* Sr2CdBiSb (space group Cmc21): vdW-DF-cx (remark: doubtful: it includes the strain energy of another functional's geometry) energy relative to the composition-weighted average of Sr2CdSb2 and Sr2CdBi2 in their Cmc21 forms -1.949 meV/atom